According to DFT (LDA), the (100) surface of Nb4Au (C2/m) (13.4 Å film) has a N(E) within ~0.2 eV of EF of 1.212 states/eV per atom.
At the DFT-PBEsol level, the (001) surface of Hf4 N5 Nb1 (I4/m, tetragonal) (6.7-Å-thick slab) (remark: doubtful) shows a N(E) within ~0.2 eV of EF of 0.268 states/eV per atom.
According to DFT (LDA), the (100) surface of Ga1 Pt2 Zr2 (C2/c, monoclinic) (8.8-Å-thick slab) has a N(E) within ~0.2 eV of EF of 0.735 states/eV per atom.
At the DFT-r2SCAN level, a (100)-oriented slab of Al1 Ca1 Si1 Zn2 (~12 Å thick ({100} of the parent tetragonal lattice)) shows a N(E) within ~0.2 eV of EF of 0.329 states/eV per atom.
At the DFT-HSE06 level, the (100) surface of Hf4 N5 Ti1 (I4/m, tetragonal) (14.1-Å-thick slab) shows a N(E) within ~0.2 eV of EF of 0.318 states/eV per atom.
At the DFT-PBEsol level, the (101) surface of Co1 Ge2 (I4/mcm, tetragonal) (7.5-Å-thick slab) shows a N(E) within ~0.2 eV of EF of 0.572 states/eV per atom.
At the HSE12 level, the (10-11) surface of AlB2-type YB2 (P6/mmm) (11.4 Å film) shows a N(E) within ~0.2 eV of EF of 0.235 states/eV per atom.
According to r2SCAN+SOC, Sn1 Ta8 (I4/mmm, tetragonal) has a N(E) within ~0.2 eV of EF of 1.016 states/eV per atom.
At the DFT-HSE06 level, Zr3Fe (Cmcm) shows a N(E) within ~0.2 eV of EF of 0.908 states/eV per atom.
According to HISS, the (010) surface of Al6 Ni5 Pt1 (Cmmm, orthorhombic) (6.2-Å-thick slab) has a N(E) within ~0.2 eV of EF of 0.296 states/eV per atom.
According to r2SCAN+rVV10, the (11-20) surface of Ni3 Si4 (R-3m, rhombohedral) (9.0-Å-thick slab) has a N(E) within ~0.2 eV of EF of 0.335 states/eV per atom.
At the HISS level, Hf2 Ir3 Y2 (R-3m, rhombohedral) shows a N(E) within ~0.2 eV of EF of 0.254 states/eV per atom.
According to DFT-HSE06, the (001) surface of Al8 Ir2 Rh1 (Immm, orthorhombic) (11.4-Å-thick slab) has a N(E) within ~0.2 eV of EF of 0.249 states/eV per atom.
At the DFT-r2SCAN level, the (110) surface of Cr1 V4 W3 (P4/mmm, tetragonal) (4.3-Å-thick slab) shows a N(E) within ~0.2 eV of EF of 1.503 states/eV per atom.
According to DFT (LDA), Al1 Ba1 Pd2 (Pmmn, orthorhombic) has a N(E) within ~0.2 eV of EF of 0.384 states/eV per atom.
At the DFT-PBEsol level, the (10-11) surface of μ-Nb7Fe6 (4.2-Å-thick slab) shows a N(E) within ~0.2 eV of EF of 1.389 states/eV per atom, an electron spin polarization in an energy window around EF of -5.39 % and a maximum atom-resolved spin moment of 2.411 Bohr magnetons.
At the DFT (LDA) level, a (001)-oriented slab of Bi2 Pd4 Sr1 (thickness: approx. 11 Å, indexing: ordered cell, substitution: As for outermost Bi) shows a N(E) within ~0.2 eV of EF of 0.615 states/eV per atom.
According to HISS, the (110) surface of Ag1 Ca2 In1 (Fm-3m, cubic) (10.5-Å-thick slab) has a N(E) within ~0.2 eV of EF of 0.515 states/eV per atom.
According to DFT-HSE06, Pt5 Sn1 (C2/m, monoclinic) has a N(E) within ~0.2 eV of EF of 0.586 states/eV per atom.
According to rev-vdW-DF2, a (110)-oriented slab of Ir2 Ti3 W1 (~9 Å thick ({110} of the parent cubic lattice)) has a N(E) within ~0.2 eV of EF of 0.905 states/eV per atom.
According to DFT-PBEsol, Au1 Sn1 Sr1 Zn2 (I4mm, tetragonal) has a N(E) within ~0.2 eV of EF of 0.366 states/eV per atom.
According to DFT (LDA), the (100) surface of Fe1 Ni1 Si2 Zr1 (I-4m2, tetragonal) (7.4-Å-thick slab) has a N(E) within ~0.2 eV of EF of 0.934 states/eV per atom.
According to r2SCAN+SOC, the (110) surface of Ba1 Sr2 Zn1 (P4/mmm, tetragonal) (8.4-Å-thick slab) (remark: doubtful) has a N(E) within ~0.2 eV of EF of 1.139 states/eV per atom.
At the r2SCAN+SOC level, the (101) surface of La2 Pd1 Rh2 (P4/mbm, tetragonal) (6.9-Å-thick slab) shows a N(E) within ~0.2 eV of EF of 0.327 states/eV per atom.
According to DFT-HSE06, the (100) surface of La1 Ni1 Rh1 Sb1 Sn1 (P4/nmm, tetragonal) (8.8-Å-thick slab) (remark: doubtful) has a N(E) within ~0.2 eV of EF of 0.325 states/eV per atom.
At the DFT-PBEsol level, Mn2 Nb1 V1 (P4/mmm, tetragonal) shows a N(E) within ~0.2 eV of EF of 0.401 states/eV per atom, a Hill-averaged shear modulus GH of 99.01 GPa, a VRH-averaged elastic modulus E of 262.0 GPa, a C11 of 462.2 GPa, a C12 of 120.6 GPa and a C13 of 150.1 GPa.
According to DFT (LDA), the (0001) surface of Mg3 Sc3 Y1 (P63/m, hexagonal) (13.1-Å-thick slab) has a N(E) within ~0.2 eV of EF of 1.750 states/eV per atom.
According to PBEsol+SOC, L12 Pu3Ga (remark: not the ground state) has a N(E) within ~0.2 eV of EF of 3.208 states/eV per atom, a maximum atom-resolved spin moment of 4.597 Bohr magnetons and a largest magnitude of the atomic orbital moment μL of 1.993 Bohr magnetons.
At the DFT (LDA) level, the (110) surface of Ba2 Ir3 O8 (C2/m, monoclinic) (11.1-Å-thick slab) shows a N(E) within ~0.2 eV of EF of 0.514 states/eV per atom.
According to DFT-r2SCAN, a (100)-oriented slab of Al1 Ba1 Ga3 (roughly 11 Å in thickness, outermost Al sites occupied by Mg) (remark: doubtful) has a N(E) within ~0.2 eV of EF of 0.453 states/eV per atom.
At the r2SCAN+D3(BJ)-ATM level, the (100) surface of BaGa2Ge2 (I4/mmm) (13.4 Å film) (remark: doubtful) shows a N(E) within ~0.2 eV of EF of 0.407 states/eV per atom.
According to DFT-PBEsol, As2 Co1 La1 Ni1 (I-4m2, tetragonal) has a N(E) within ~0.2 eV of EF of 0.909 states/eV per atom, an electron spin polarization in an energy window around EF of -42.38 %, a Hill-averaged shear modulus GH of 43.33 GPa, a VRH-averaged elastic modulus E of 115.2 GPa, a C11 of 217.7 GPa and a C12 of 64.11 GPa.